First-principles data

* C-doped AlN (P63mc, 2.78% of Al sites substituted, 1.3×10²¹ cm⁻³), periodic array of neutral dopants, undoped r2SCAN lattice, site symmetry m, no SOC: TASK on r2SCAN geometries (remark: not checked against measurements) calculated centroid of the lowest majority-spin in-gap impurity band above the VBM 0.92 eV, calculated bottom of the lowest majority-spin impurity band in the gap, above the valence band edge 0.82 eV, calculated top of the lowest majority-spin impurity-derived gap band above Ev 0.99 eV, occupation of the lowest majority-spin impurity-derived band between the VBM and CBM 100 %, C character of the lowest majority spin in-gap impurity band 0.0 %, percentage of the lowest majority-spin in-gap impurity band on the neighbors of C 70 %
* F-43m CdTe host with lithium incorporated at 3.12% of the cadmium lattice positions (4.5×10²⁰ cm⁻³), ordered neutral dopants, r2SCAN+rVV10 lattice parameters of the pristine host, spin-orbit coupling neglected: LAK on r2SCAN geometries (remark: not checked against measurements) impurity potential seen by holes 0.18 eV from EV at a crystal momentum transfer of 0.48 Å⁻¹ (rms matrix element × V_cell) 18 eV Å³
* HfO2 with an amorphous structure, reaction Hf-O + H2S → Hf-SH + H-O of one molecule with one Hf-O bond, reaction at one typical 2.28 Å bond, where the attacked Hf has 8 O ligands and the departing O binds 4 Hf at 90°, 97° and 100° to that bond: r2SCAN+rVV10 (remark: this method missed its lab check on reaction energies; a learned potential made the glass; other bonds change too; the search is unsure in glasses with a metal; the molecule falls apart with no barrier; includes a lasting rearrangement of the glass) ΔG of reaction at 25 °C, 1 bar per gas 5.06 eV, ΔG of reaction at 400 °C, 1 bar per gas 5.78 eV, ΔG of reaction at 900 °C, 1 bar per gas 6.70 eV
* the aqueous cleavage of the Si-Cl bond of SiH(SiH3)2-Cl (a cluster model of silicon after a halogen's etch) by HF2⁻, 3 further explicit waters, etchant at 1 mol/L, associative path: LC-ωPBE-D3(BJ)/SMD//B3LYP-D4 (remark: this method missed its lab check; rough, as its top isn't a saddle) Gibbs energy of activation at 25 °C taken as the largest increase from the reactants or any preceding minimum 30.6 kJ mol⁻¹, log10 of the pseudo-first-order Eyring rate constant per bond in s⁻¹ at 25 °C and 1 mol/L etchant 7.4
* reaction Co(iPr-amd)2* → Co(CH3CH(CH3)NC(CH3)NC(CH3)CH3)(iPr-amd)* + H* on Co/Si-terminated CoSi(100) precovered with 1.9 N(CH3)2 per nm², 1.56 nm² cell, iPr-amd: N,N'-diisopropylacetamidinate: harmonic transition-state theory on rev-vdW-DF2 (remark: this method missed its lab check on clean surfaces' barriers; close to its periodic image, so may depend on the cell's size; the barrier may be far too high, as the path may not begin at the reactant's lowest pose; may be too fast, as any rise to the separated fragments isn't counted) log₁₀ of the forward rate constant kf (s⁻¹) at 200 °C -6.2, log₁₀ of the forward rate constant kf (s⁻¹) at 300 °C -2.9, log₁₀ of the forward rate constant kf (s⁻¹) at 400 °C -0.5
* CoAl (#221), sheared along [001] on the (110) plane with hydrostatic pressure held at 8 GPa, remaining stresses relaxed, stress and strain referenced to the hydrostatically compressed crystal: r2SCAN (remark: run without spin, though a magnetic state lies lower at the highest stress) stiffness of the softest long-wavelength acoustic mode at a shear strain of 24.5% 9.2 GPa
* amorphous InGaZnO_x (In/Ga/Zn molar ratio 1/1/4), O atom (bonded to 1 In and 3 Zn; 3.05 Å from the defect) at an O vacancy holding one H (charge +1; as H on metal; the missing O was bonded to 1 In and 2 Zn; nearest metals Zn at 1.7 Å, Zn at 1.7 Å, Zn at 2.8 Å, In at 3.0 Å and In at 3.3 Å): HSE06 on r2SCAN geometries (remark: such values missed their lab check; a learned potential made the glass; includes a lasting rearrangement of the glass) C_Q(¹⁷O) 1.12 MHz
* ZnO, B substitutional on O, +3 charge state, B relaxes to an interstitial-like position next to the vacated site: PBEsol (remark: from a small supercell, whose images affect the defect strongly) d(B–O) for the nearest O atom among the neighbours of B and of its original site 1.39 Å, interatomic distance from B to each of its 2nd to 3rd nearest O among the neighbours of B and of its original site 1.42 Å, d(B–Zn) for the nearest Zn atom among the neighbours of B and of its original site 2.34 Å, d(B–Zn) for the 2nd closest Zn neighboring B or its starting site 2.70 Å, d(B–Zn) for the 3rd–4th closest Zn atoms among the neighbours of B and of its original site 2.78 Å, B–Zn distance (5th nearest Zn among the neighbors of B and of its original site) 4.42 Å
* Sn–O bond cleavage in the tin silicate cluster model SnF3–OSi(OH)3 by HF with H3O⁺ in aqueous solution, route starting with metal binding of the new group, in 1 M pre-associated etchant with 3 extra explicit solvent waters: ωB97M-V/SMD//B3LYP-D4 (remark: this method missed its lab check; includes the metal's uptake of water; the metal may hold too few waters; forms with a further bridge, which can be much lower, were left out) E_elec(PC) rel. to isolated reactants -192.7 kJ mol⁻¹
* alpha-Al2O3, Ca substitutional on Al neighboring a Zn substitutional on Al, charge -1, spin 1/2, about C1 symmetry, nucleus: Zn with 5 O at 1.90 to 2.25 Å, part of the defect, 2.33 Å from the atom with the most spin: HSE06 eQV_zz/h (⁶⁷Zn) 20.4 MHz, electric field gradient asymmetry parameter 0.29, integrated spin magnetization in the atom's Voronoi volume 0.008 electrons, s contribution to the site's PAW-sphere spin magnetisation -0.005 electrons, PAW-sphere p spin population of the atom -0.007 electrons, atomic d spin population ρd (PAW sphere) 0.019 electrons
* CH3I(ads) → CH3(ads) + I(ads) on Al-terminated Ni2Al3(10-11): optB88-vdW//rev-vdW-DF2 (remark: the same calculation in rev-vdW-DF2 missed its lab check) ETS − EIS, with the adsorbed reactant as initial state 0.30 eV, Ea,app (from the gas-phase reactant) -0.41 eV
* defect-free freestanding 1H-WSe2 monolayer with one O atom on it, in its as-landed position: HSE06-D3(BJ) on r2SCAN+rVV10 geometries calculated Eg at Γ (81-atom periodic sheet) 2.00 eV